Q: What does GGA-PBEsol give for AlGa3N3As [Cm]?
A: The electronic density of states near the Fermi level (within about 0.4 eV) is 0.071 states/eV per atom, the frequency of the highest optical mode at Γ in the computed cell is 604.9 cm^-1 and the enthalpy of mixing ΔH_mix from the Cm end members Ga4N3As and Al4N3As is -5.687 meV per atom.

Q: What does GGA-PBEsol give for ZrZnIn2 [P4/mmm]?
A: The electronic density of states near the Fermi level (within about 0.4 eV) is 0.286 states/eV per atom and the frequency of the highest optical mode at Γ in the computed cell is 233.5 cm^-1.

Q: What does HISS give for Pt2InF8 [C2/m] (+3% biaxial strain in the (010) plane)?
A: The electronic density of states near the Fermi level (within about 0.4 eV) is 0.171 states/eV per atom.

Q: What does r²SCAN+rVV10 give for ordered TiMoSe2.5Te1.5 [P3m1]?
A: The electronic density of states near the Fermi level (within about 0.4 eV) is 0.310 states/eV per atom.

Q: What does optB86b-vdW give for Ga4In2N4SbP [Cm]?
A: The electronic density of states near the Fermi level (within about 0.4 eV) is 0.205 states/eV per atom.

Task: estimate the r2SCAN meta-GGA result for Zr4Ta4Ag3Au [I4mm].
Answer: electronic density of states near the Fermi level (within about 0.4 eV) 0.812 states/eV per atom, frequency of the highest optical mode at Γ in the computed cell 195.3 cm^-1 and enthalpy of mixing ΔH_mix from the P4/nmm end members ZrTaAg and ZrTaAu -4.224 meV per atom

Q: What does rev-vdW-DF2 give for Ag3Ga3S3Te2Se [P31m] (on the lattice of In3Ga3S3Te2Se)?
A: The electronic density of states near the Fermi level (within about 0.4 eV) is 0.488 states/eV per atom.

Task: estimate the BLYP result for TiCrSe2 [P-31m] (remark: doubtful).
Answer: electronic density of states near the Fermi level (within about 0.4 eV) 0.696 states/eV per atom, spin polarization near EF -10.82 % and maximum local spin moment 3.377 Bohr magnetons

Q: What does GGA-PBEsol give for ordered Cs0.25Rb0.75HPo [Imm2]?
A: The electronic density of states near the Fermi level (within about 0.4 eV) is 0.431 states/eV per atom.

Task: estimate the rSCAN result for AlB2-type MnB2 [P6/mmm].
Answer: electronic density of states near the Fermi level (within about 0.4 eV) 0.147 states/eV per atom and maximum local spin moment 3.026 Bohr magnetons
As measured, it has an ordered moment of 2.6 μB (for Mn, 77 K).

Q: What does HSE06 hybrid DFT give for La2PtGe3 [Pmm2]?
A: The electronic density of states near the Fermi level (within about 0.4 eV) is 0.352 states/eV per atom.

Q: What does WC give for TaAlSn [Imma]?
A: The electronic density of states near the Fermi level (within about 0.4 eV) is 0.443 states/eV per atom, the modulus of rigidity (Hill average) is 46.51 GPa, the Young's modulus (Voigt–Reuss–Hill average) is 120.5 GPa, the frequency of the highest optical mode at Γ in the computed cell is 314.3 cm^-1, the νH is 0.295 and the polycrystalline longitudinal sound velocity is 4.469 km s⁻¹.

Task: estimate the HSE06 hybrid DFT result for PtPd2Tl [C2/m].
Answer: electronic density of states near the Fermi level (within about 0.4 eV) 0.547 states/eV per atom

Q: What does rVV10 give for VMoS3Se [P1]?
A: The electronic density of states near the Fermi level (within about 0.4 eV) is 0.596 states/eV per atom and the frequency of the highest optical mode at Γ in the computed cell is 391.2 cm^-1.

Q: What does GGA-PBEsol give for LaYSbSe [P2/m]?
A: The electronic density of states near the Fermi level (within about 0.4 eV) is 0.424 states/eV per atom, the modulus of rigidity (Hill average) is 37.30 GPa, the Young's modulus (Voigt–Reuss–Hill average) is 94.78 GPa, the frequency of the highest optical mode at Γ in the computed cell is 187.8 cm^-1, the enthalpy of mixing ΔH_mix from the R-3m end members La2SbSe and Y2SbSe is 33.83 meV per atom and the νH is 0.271.

Q: What does HSE06 hybrid DFT give for CrHfAs2 [P-3m1] (+2% biaxial strain in the (0001) plane)?
A: The electronic density of states near the Fermi level (within about 0.4 eV) is 0.362 states/eV per atom, the maximum local spin moment is 3.438 Bohr magnetons, the strain energy per atom is 8.555 meV per atom and the average of the two in-plane principal stresses (tension taken as positive) is 3.634 GPa.

Q: What does rMS-RPBEl give for ordered LaW2Si0.5Ge1.5C [I4mm] (-0.8% uniaxial strain along [110])?
A: The electronic density of states near the Fermi level (within about 0.4 eV) is 0.449 states/eV per atom.

Task: estimate the optB88-vdW result for Pt2CuAl [P4/mbm] (on the lattice of Pt2PdAl).
Answer: electronic density of states near the Fermi level (within about 0.4 eV) 0.399 states/eV per atom

Task: estimate the LDA (VWN) result for SrNiSi3 [Fmm2].
Answer: electronic density of states near the Fermi level (within about 0.4 eV) 0.314 states/eV per atom

Q: What does rVV10 give for Ta3S2 [I4/mmm]?
A: The electronic density of states near the Fermi level (within about 0.4 eV) is 0.561 states/eV per atom.

Task: estimate the DFT-LDA result for MgLaAgSiGe [C2221].
Answer: electronic density of states near the Fermi level (within about 0.4 eV) 0.413 states/eV per atom and enthalpy of mixing ΔH_mix from the I-4m2 end members MgLaAgSi2 and MgLaAgGe2 1.633 meV per atom

Task: estimate the DFT-LDA result for Cd2SnSe2Te [C2/m].
Answer: electronic density of states near the Fermi level (within about 0.4 eV) 0.189 states/eV per atom

Q: What does GGA-PBEsol give for Ca3Pd6Sn2Pb [C2/m]?
A: The electronic density of states near the Fermi level (within about 0.4 eV) is 0.475 states/eV per atom, the frequency of the highest optical mode at Γ in the computed cell is 228.8 cm^-1 and the enthalpy of mixing ΔH_mix from the R-3m end members CaPd2Sn and CaPd2Pb is 9.160 meV per atom.

Q: What does optB88-vdW give for Pd5Sn7 [I4mm] (-4.5% uniaxial strain along [100])?
A: The electronic density of states near the Fermi level (within about 0.4 eV) is 0.379 states/eV per atom.

Task: estimate the HSE06 hybrid DFT result for cubic silicon diphosphide.
Answer: electronic density of states near the Fermi level (within about 0.4 eV) 0.079 states/eV per atom

Task: estimate the HISS result for Na2Pd3 [C2/m].
Answer: electronic density of states near the Fermi level (within about 0.4 eV) 0.270 states/eV per atom

Q: What does r²SCAN+SOC give for MgZrZn [P4/nmm]?
A: The electronic density of states near the Fermi level (within about 0.4 eV) is 0.544 states/eV per atom.

Q: What does rev-vdW-DF2 give for Sr3Hf2TiPt6 [Cmmm]?
A: The electronic density of states near the Fermi level (within about 0.4 eV) is 0.587 states/eV per atom.

Task: estimate the vdW-DF result for Sc3Ti3Ru2Al4 [I4/mmm] (+6.75% shear strain between [100] and [001]).
Answer: electronic density of states near the Fermi level (within about 0.4 eV) 0.847 states/eV per atom, strain energy per atom 17.14 meV per atom and shear stress component 4.748 GPa

Task: estimate the r²SCAN+rVV10 result for Hf3Fe2CoPt6 [C2/m].
Answer: electronic density of states near the Fermi level (within about 0.4 eV) 0.494 states/eV per atom, spin polarization near EF -56.96 % and maximum local spin moment 2.658 Bohr magnetons

Task: estimate the vdW-DF2 result for gamma′-TiNi3.
Answer: electronic density of states near the Fermi level (within about 0.4 eV) 1.197 states/eV per atom

Q: What does HSEsol give for ordered PtS0.6SeTe0.4 [P3m1] (-1% biaxial strain in the (0001) plane)?
A: The electronic density of states near the Fermi level (within about 0.4 eV) is 0.138 states/eV per atom.